DFT results

When Si5GeN8 (Cc) (-0.8% uniaxial strain along [100]) is calculated with GGA-PBEsol, the calculated smallest direct gap is 4.261 eV.